Relaxed structures from a DFT study of C on O's site next to a vacancy of O in Al2O3 (R-3c)

They can include metastable forms and reference structures, such as a clean host or a free molecule. Learned potentials proposed many of the starting structures, and made any amorphous part.

A periodic cell (Al76CO112, charge +1, net moment 1 μB), relaxed in HSE06:
189
Lattice="4.7596 10.9917 -4.3321 7.1393 -9.6178 -4.3321 -11.8989 -1.374 -4.3321" pbc="T T T"
Al 0.003 -0.006 -11.092
Al 0.006 -2.756 -10.595
Al -2.383 1.372 -10.599
Al 2.39 1.372 -10.601
O -3.109 -5.387 -9.753
O -0.921 -4.125 -9.751
O -3.103 -2.862 -9.76
O 1.654 -2.859 -9.75
O -0.714 -1.265 -9.781
O -3.308 0.001 -9.765
O -0.717 1.271 -9.771
O 1.656 2.857 -9.756
O 4.029 -1.256 -9.747
O 1.463 0.01 -9.741
O 6.211 0.002 -9.736
O 4.027 1.263 -9.743
O -3.096 2.852 -9.725
O -0.925 4.123 -9.747
O -3.103 5.381 -9.743
Al 0.006 2.748 -8.984
Al -4.758 -5.496 -8.913
Al -0.001 -5.495 -8.906
Al -2.367 -1.369 -8.946
Al 2.384 -1.381 -8.908
Al 7.14 -1.369 -8.904
Al -4.771 2.745 -8.906
Al 4.75 2.744 -8.894
Al -2.373 6.875 -8.908
Al 0.026 -0.006 -8.458
Al 2.408 4.144 -8.454
Al -4.761 -8.244 -8.427
Al -2.379 -4.12 -8.432
Al 2.383 -4.124 -8.423
Al -4.775 -0.022 -8.442
Al 4.757 -0.001 -8.422
Al 9.519 -0.003 -8.419
Al -2.387 4.135 -8.422
Al -4.753 8.241 -8.417
O -1.607 -0.1 -7.686
O -3.833 -9.619 -7.591
O -6.411 -8.354 -7.58
O -1.65 -8.355 -7.589
O -4.032 -6.762 -7.589
O 0.717 -6.749 -7.571
O -6.213 -5.499 -7.584
O -1.459 -5.491 -7.587
O 3.309 -5.493 -7.567
O -4.031 -4.234 -7.594
O 0.734 -4.236 -7.58
O 5.494 -4.242 -7.592
O -6.412 -2.633 -7.582
O -1.631 -2.635 -7.595
O 3.112 -2.637 -7.582
O 7.869 -2.636 -7.586
O -3.828 -1.385 -7.622
O 0.932 -1.375 -7.589
O 5.68 -1.377 -7.584
O 10.446 -1.379 -7.585
O -6.418 -0.114 -7.586
O 3.101 -0.112 -7.574
O 7.865 -0.112 -7.583
O -4.059 1.478 -7.602
O 5.472 1.484 -7.571
O 10.248 1.489 -7.587
O -6.217 2.749 -7.575
O 3.283 2.753 -7.58
O 8.06 2.752 -7.575
O -4.028 4.008 -7.582
O 5.475 4.008 -7.566
O 0.742 4.087 -7.643
O -6.407 5.605 -7.58
O -1.648 5.61 -7.581
O 3.112 5.617 -7.585
O -3.831 6.87 -7.581
O 0.93 6.898 -7.592
O -6.401 8.131 -7.59
O -1.648 8.133 -7.583
O -4.029 9.73 -7.583
O 0.704 1.508 -7.538
O -1.419 2.734 -7.532
Al -2.425 1.347 -6.88
Al -2.379 -6.867 -6.759
Al -0.001 5.578 -6.751
Al -7.137 -6.868 -6.741
Al 2.345 -6.83 -6.692
Al 0.02 -2.755 -6.747
Al -4.75 -2.742 -6.749
Al 4.763 -2.748 -6.741
Al 9.521 -2.747 -6.742
Al -7.137 1.374 -6.736
Al 2.384 1.365 -6.739
Al 7.131 1.374 -6.745
Al -4.756 5.497 -6.737
Al 4.757 5.489 -6.728
Al -2.376 9.62 -6.74
Al 0.129 2.947 -6.41
Al -4.757 -5.484 -6.268
Al -0.01 -5.495 -6.261
Al 4.754 -5.485 -6.252
Al -7.128 -1.37 -6.255
Al -2.353 -1.403 -6.315
Al 2.38 -1.384 -6.263
Al 7.138 -1.374 -6.26
Al -9.515 2.748 -6.255
Al 4.752 2.747 -6.253
Al -2.39 6.882 -6.26
Al 2.394 6.877 -6.26
Al 2.359 -9.604 -6.227
Al -4.755 2.759 -6.239
Al 7.142 6.862 -6.248
O 4.031 -9.726 -5.41
O 1.634 -8.122 -5.373
O 6.408 -8.125 -5.413
O -0.925 -6.871 -5.417
O 3.841 -6.855 -5.403
O -3.102 -5.605 -5.433
O 1.642 -5.601 -5.402
O 6.41 -5.611 -5.429
O -5.488 -4.009 -5.42
O -0.728 -4.016 -5.415
O 4.037 -4.006 -5.413
O -3.299 -2.765 -5.439
O 1.47 -2.761 -5.41
O -8.058 -2.743 -5.414
O 6.215 -2.748 -5.421
O -10.247 -1.48 -5.422
O -5.477 -1.482 -5.418
O -0.686 -1.509 -5.418
O 4.024 -1.484 -5.415
O -7.862 0.113 -5.419
O 1.601 0.107 -5.409
O 6.398 0.11 -5.422
C -2.864 0.184 -5.35
O -10.444 1.363 -5.435
O -5.669 1.378 -5.404
O 3.807 1.371 -5.415
O -7.865 2.633 -5.417
O 1.62 2.648 -5.428
O 6.401 2.632 -5.417
O -3.099 2.698 -5.423
O -5.487 4.241 -5.41
O -0.711 4.222 -5.432
O 4.023 4.23 -5.41
O -3.3 5.511 -5.415
O 1.456 5.5 -5.427
O 6.216 5.491 -5.409
O -0.73 6.76 -5.42
O 4.036 6.754 -5.414
O 6.422 8.35 -5.405
O 1.653 8.354 -5.414
O 3.835 9.609 -5.399
Al 4.75 -8.238 -4.566
Al -2.389 -4.115 -4.585
Al 2.395 -4.126 -4.564
Al -9.51 0.003 -4.577
Al -4.726 0 -4.554
Al 4.75 -0.005 -4.571
Al -2.377 4.142 -4.589
Al 2.383 4.134 -4.561
Al 4.766 8.236 -4.568
Al 0.059 -0.179 -4.436
Al 2.367 -6.873 -4.069
Al 0.004 -2.817 -4.089
Al -4.757 -2.727 -4.107
Al 4.765 -2.747 -4.09
Al -7.126 1.372 -4.088
Al 2.376 1.371 -4.092
Al 0.01 5.501 -4.09
Al 4.762 5.494 -4.084
Al -2.524 1.419 -3.942
O -1.646 -2.857 -3.251
O 3.288 -0.004 -3.252
O 0.689 1.251 -3.313
O -1.625 2.841 -3.289
O 3.1 2.855 -3.255
O 0.923 4.12 -3.257
O 3.107 5.382 -3.251
O 3.11 -5.39 -3.239
O 0.932 -4.143 -3.24
O 3.117 -2.869 -3.243
O -4.037 -1.258 -3.225
O 0.739 -1.326 -3.207
O -6.221 -0.002 -3.241
O -1.421 0.007 -3.212
O -4.103 1.303 -3.139
Al -2.389 -1.38 -2.401
Al 2.402 -1.389 -2.389
Al 0.006 2.748 -2.41
Al -0.012 -0.007 -1.858

A periodic cell (Al76CO112, charge -1, net moment 1 μB), relaxed in HSE06:
189
Lattice="4.7596 10.9917 -4.3321 7.1393 -9.6178 -4.3321 -11.8989 -1.374 -4.3321" pbc="T T T"
Al 0.028 -0.115 -11.078
Al -2.351 1.354 -10.597
Al 2.374 1.372 -10.607
O -1.027 -4.186 -9.798
O 6.212 0.005 -9.752
O 4.032 1.273 -9.751
O -3.091 2.842 -9.77
O -3.107 5.376 -9.751
O -3.153 -5.4 -9.748
O -3.127 -2.852 -9.744
O 4.027 -1.247 -9.743
O -3.296 -0.005 -9.748
O 1.472 0.005 -9.734
O -0.717 1.243 -9.732
O 1.655 2.859 -9.747
O -0.92 4.116 -9.749
O -0.699 -1.302 -9.636
Al 0.119 -2.905 -9.318
Al 0.06 -5.529 -8.951
Al -4.775 -5.511 -8.907
Al -2.419 -1.379 -8.887
Al 7.141 -1.376 -8.911
Al -4.748 2.737 -8.939
Al 0.012 2.75 -8.909
Al 4.752 2.78 -8.925
Al -2.382 6.859 -8.902
Al 2.444 -1.255 -8.819
Al -4.752 -8.264 -8.413
Al -2.411 -4.175 -8.435
Al -4.769 -0.001 -8.43
Al -0.017 0.049 -8.404
Al 4.798 0.033 -8.423
Al 9.519 -0.006 -8.44
Al -2.356 4.108 -8.449
Al 2.384 4.138 -8.429
Al -4.766 8.235 -8.428
Al 2.497 -4.143 -8.313
C 0.695 -4.047 -7.821
O 10.352 -1.376 -7.694
O -6.354 5.533 -7.654
O -3.836 -9.635 -7.572
O -6.404 -8.366 -7.582
O -1.656 -8.365 -7.587
O -4.049 -6.772 -7.569
O 0.735 -6.793 -7.605
O -6.227 -5.503 -7.586
O -1.52 -5.532 -7.577
O 3.358 -5.545 -7.577
O -4.053 -4.241 -7.576
O 5.486 -4.232 -7.588
O -6.41 -2.64 -7.575
O -1.699 -2.62 -7.59
O 3.168 -2.565 -7.58
O 7.86 -2.632 -7.587
O -3.861 -1.363 -7.572
O 5.691 -1.359 -7.581
O 0.943 -1.279 -7.553
O -6.415 -0.118 -7.586
O -1.663 -0.101 -7.562
O 3.148 -0.064 -7.559
O 7.857 -0.102 -7.594
O -4.019 1.467 -7.591
O 0.741 1.51 -7.574
O 5.499 1.505 -7.585
O 10.254 1.469 -7.557
O -6.209 2.707 -7.625
O -1.446 2.743 -7.587
O 8.068 2.747 -7.587
O 3.305 2.761 -7.587
O -3.988 3.96 -7.633
O 0.728 4.02 -7.582
O 5.487 4.017 -7.596
O -1.663 5.6 -7.577
O 3.101 5.612 -7.575
O 0.913 6.872 -7.584
O -1.663 8.125 -7.576
O -6.359 8.178 -7.644
O -4.018 9.729 -7.587
O -3.86 6.849 -7.545
Al -7.148 -6.881 -6.753
Al 9.572 -2.686 -6.792
Al -7.147 1.371 -6.75
Al -4.782 5.385 -6.847
Al -2.383 -6.879 -6.733
Al 2.361 -6.875 -6.738
Al -4.765 -2.752 -6.733
Al 4.793 -2.731 -6.727
Al -2.372 1.377 -6.734
Al 2.388 1.403 -6.723
Al 7.149 1.376 -6.746
Al -0.002 5.508 -6.739
Al 4.757 5.504 -6.736
Al -2.383 9.624 -6.744
Al 0.002 -2.718 -6.649
Al -0.014 -5.418 -6.354
Al 2.382 -9.616 -6.262
Al -4.76 -5.5 -6.26
Al 4.766 -5.509 -6.252
Al -7.144 -1.382 -6.254
Al -2.394 -1.366 -6.252
Al 7.153 -1.372 -6.265
Al -4.751 2.7 -6.297
Al -9.528 2.769 -6.257
Al 0.004 2.756 -6.26
Al 4.768 2.755 -6.27
Al -2.408 6.871 -6.256
Al 2.395 -1.361 -6.213
Al 2.396 6.881 -6.235
Al 7.126 6.878 -6.25
O -5.455 4.186 -5.541
O 6.235 5.462 -5.459
O 1.61 8.364 -5.46
O 4.025 -9.721 -5.416
O 1.651 -8.13 -5.421
O 6.413 -8.139 -5.409
O 3.838 -6.876 -5.412
O -0.922 -6.846 -5.431
O -3.124 -5.606 -5.402
O 1.648 -5.597 -5.446
O 6.401 -5.619 -5.414
O -5.495 -4.017 -5.411
O -0.743 -3.991 -5.375
O 4.025 -4.005 -5.43
O -8.054 -2.756 -5.405
O -3.311 -2.745 -5.414
O 1.468 -2.702 -5.36
O 6.212 -2.747 -5.416
O -10.226 -1.469 -5.447
O -5.495 -1.492 -5.41
O -0.739 -1.469 -5.406
O 4.043 -1.476 -5.4
O -7.868 0.105 -5.419
O -3.112 0.115 -5.408
O 1.659 0.128 -5.402
O 6.41 0.112 -5.417
O -10.443 1.374 -5.414
O -5.68 1.353 -5.432
O -0.916 1.378 -5.416
O 3.844 1.385 -5.412
O -7.865 2.62 -5.433
O -3.099 2.631 -5.428
O 1.652 2.646 -5.415
O 6.421 2.625 -5.43
O -0.737 4.237 -5.422
O 4.03 4.223 -5.425
O -3.362 5.523 -5.397
O 1.447 5.501 -5.414
O 4.042 6.744 -5.419
O -0.751 6.757 -5.416
O 6.419 8.358 -5.417
O 3.827 9.622 -5.419
Al 4.762 -8.249 -4.568
Al -2.389 -4.12 -4.558
Al 2.372 -4.123 -4.578
Al -9.523 -0.008 -4.577
Al -4.762 -0.004 -4.571
Al 0.001 0.01 -4.555
Al 4.764 0.008 -4.566
Al -2.366 4.104 -4.577
Al 2.384 4.129 -4.569
Al 4.758 8.24 -4.375
Al 2.38 -6.868 -4.1
Al -4.766 -2.748 -4.085
Al 4.755 -2.747 -4.084
Al -7.147 1.362 -4.101
Al -2.38 1.369 -4.087
Al 2.381 1.374 -4.08
Al 0.005 5.501 -4.087
Al 4.765 5.488 -4.108
Al -0.006 -2.749 -4.047
O 3.111 -5.384 -3.267
O 0.928 -4.124 -3.251
O -4.034 -1.256 -3.254
O -6.217 -0.004 -3.254
O -1.461 0.004 -3.25
O -4.032 1.263 -3.251
O -1.633 2.849 -3.254
O 0.914 4.117 -3.254
O 3.101 5.369 -3.262
O -1.66 -2.855 -3.242
O 3.114 -2.862 -3.245
O 0.722 -1.255 -3.242
O 3.306 -0.007 -3.249
O 0.729 1.263 -3.25
O 3.101 2.854 -3.249
Al -2.375 -1.374 -2.396
Al 2.371 -1.383 -2.393
Al 0.008 2.739 -2.401
Al -0.001 -0.021 -1.902

A periodic cell (Al76CO112, charge -2), relaxed in HSE06:
189
Lattice="4.7596 10.9917 -4.3321 7.1393 -9.6178 -4.3321 -11.8989 -1.374 -4.3321" pbc="T T T"
Al 0.002 -0.005 -11.087
Al 0.005 -2.754 -10.603
Al -2.371 1.371 -10.591
Al 2.383 1.373 -10.595
O -0.919 -4.126 -9.753
O -3.096 -2.866 -9.762
O 1.653 -2.858 -9.752
O -0.714 -1.276 -9.786
O -3.304 -0.001 -9.763
O 1.472 -0.011 -9.764
O -0.706 1.27 -9.78
O -3.108 2.862 -9.758
O 1.656 2.855 -9.752
O -3.11 -5.384 -9.749
O 4.036 -1.26 -9.749
O 6.207 0.007 -9.735
O 4.027 1.265 -9.745
O -0.921 4.112 -9.738
O -3.106 5.379 -9.746
Al -4.757 -5.498 -8.901
Al -0.001 -5.497 -8.906
Al -2.363 -1.37 -8.896
Al 2.391 -1.379 -8.904
Al 7.143 -1.369 -8.91
Al -4.769 2.749 -8.909
Al 0.007 2.739 -8.871
Al 4.753 2.75 -8.898
Al -2.377 6.859 -8.902
Al 0.026 -0.007 -8.458
Al -4.758 -8.25 -8.43
Al -2.381 -4.117 -8.423
Al 2.38 -4.119 -8.422
Al -4.748 -0.006 -8.411
Al 4.765 0.004 -8.426
Al 9.523 0 -8.445
Al -2.379 4.101 -8.408
Al 2.371 4.117 -8.421
Al -4.753 8.243 -8.431
O -3.85 -1.424 -7.652
O -1.597 -0.121 -7.699
O -3.827 -9.622 -7.588
O -6.408 -8.354 -7.582
O -1.647 -8.356 -7.582
O -4.032 -6.766 -7.58
O 0.713 -6.744 -7.57
O -6.217 -5.505 -7.581
O -1.466 -5.494 -7.579
O -4.036 -4.248 -7.588
O 0.727 -4.229 -7.583
O 5.494 -4.226 -7.576
O -6.411 -2.644 -7.587
O -1.643 -2.648 -7.583
O 3.117 -2.633 -7.583
O 7.869 -2.637 -7.581
O 0.944 -1.381 -7.599
O 5.685 -1.374 -7.581
O 10.445 -1.378 -7.591
O -6.405 -0.113 -7.578
O 3.12 -0.111 -7.584
O 7.87 -0.112 -7.584
O -4.063 1.532 -7.649
O 0.76 1.471 -7.616
O 5.487 1.488 -7.58
O 10.25 1.486 -7.59
O -1.465 2.71 -7.575
O 3.308 2.75 -7.582
O 8.064 2.748 -7.577
O -6.233 2.762 -7.585
O -4.039 4.028 -7.594
O 0.732 3.996 -7.588
O 5.485 4.019 -7.573
O -6.411 5.609 -7.583
O -1.651 5.592 -7.571
O 3.11 5.608 -7.584
O -3.834 6.869 -7.581
O 0.922 6.853 -7.573
O -6.402 8.13 -7.594
O -1.652 8.118 -7.576
O -4.024 9.727 -7.583
O 3.293 -5.466 -7.547
Al -2.424 1.287 -6.77
Al -7.138 -6.875 -6.729
Al -2.381 -6.875 -6.736
Al 2.358 -6.839 -6.706
Al -4.752 -2.747 -6.739
Al 0.006 -2.74 -6.739
Al 4.761 -2.743 -6.735
Al 9.521 -2.744 -6.74
Al -7.137 1.384 -6.735
Al 2.38 1.375 -6.737
Al 7.14 1.376 -6.734
Al -4.755 5.494 -6.735
Al 0.009 5.455 -6.738
Al 4.759 5.508 -6.742
Al -2.372 9.618 -6.743
Al 2.371 -9.603 -6.275
Al -4.76 -5.504 -6.25
Al -0.011 -5.487 -6.256
Al 4.756 -5.496 -6.254
Al -7.141 -1.38 -6.256
Al 2.376 -1.366 -6.25
Al 7.146 -1.37 -6.258
Al -9.524 2.746 -6.261
Al 4.758 2.75 -6.256
Al -2.37 6.871 -6.258
Al 2.372 6.882 -6.263
Al 7.142 6.871 -6.256
Al -2.376 -1.377 -6.205
Al -0.059 2.62 -6.155
Al -4.734 2.737 -6.244
O 4.029 -9.726 -5.409
O 1.633 -8.124 -5.382
O 6.422 -8.125 -5.406
O -0.925 -6.867 -5.412
O 3.836 -6.85 -5.384
O -3.106 -5.62 -5.416
O 1.641 -5.602 -5.403
O 6.411 -5.603 -5.417
O -5.499 -4.036 -5.413
O -0.722 -4.011 -5.414
O 4.039 -4.007 -5.406
O -8.063 -2.757 -5.416
O -3.319 -2.818 -5.428
O 1.488 -2.759 -5.421
O 6.222 -2.747 -5.415
O -10.237 -1.486 -5.411
O -5.52 -1.53 -5.41
O -0.652 -1.504 -5.438
O 4.035 -1.485 -5.416
O -7.875 0.109 -5.42
C -3.018 0.147 -5.402
O 1.657 0.119 -5.421
O 6.404 0.112 -5.428
O -10.439 1.381 -5.409
O -5.731 1.406 -5.411
O 3.847 1.372 -5.415
O -7.888 2.647 -5.411
O 1.682 2.642 -5.423
O 6.402 2.637 -5.429
O -3.118 2.765 -5.405
O -5.491 4.242 -5.414
O -0.715 4.237 -5.404
O 4.031 4.24 -5.417
O -3.302 5.525 -5.404
O 1.467 5.496 -5.413
O 6.214 5.5 -5.42
O -0.724 6.758 -5.411
O 4.031 6.762 -5.422
O 6.421 8.344 -5.403
O 1.655 8.352 -5.406
O 3.84 9.616 -5.413
Al -0.165 0.177 -4.738
Al 4.765 -8.244 -4.58
Al -2.371 -4.129 -4.574
Al 2.381 -4.12 -4.566
Al -9.518 0 -4.578
Al -4.713 -0.008 -4.648
Al 4.764 0.002 -4.571
Al -2.371 4.147 -4.566
Al 2.383 4.117 -4.576
Al 4.76 8.251 -4.583
Al 2.378 -6.875 -4.078
Al 4.764 -2.751 -4.09
Al -4.752 -2.75 -4.089
Al 0.022 -2.692 -4.092
Al -7.127 1.371 -4.092
Al -2.503 1.375 -4.075
Al 2.366 1.361 -4.097
Al 0.007 5.497 -4.095
Al 4.756 5.499 -4.093
O -1.652 -2.849 -3.261
O -6.228 -0.004 -3.251
O 3.311 -0.003 -3.25
O 3.105 5.388 -3.253
O 3.106 -5.384 -3.242
O 0.925 -4.112 -3.25
O 3.12 -2.865 -3.243
O -4.065 -1.296 -3.184
O 0.757 -1.279 -3.212
O -1.406 0.041 -3.19
O 0.751 1.285 -3.236
O -1.664 2.861 -3.247
O 3.112 2.86 -3.25
O 0.923 4.123 -3.247
O -4.085 1.314 -3.143
Al 2.38 -1.376 -2.409
Al -2.379 -1.343 -2.443
Al -0.01 2.739 -2.414
Al 0.02 -0.009 -1.975
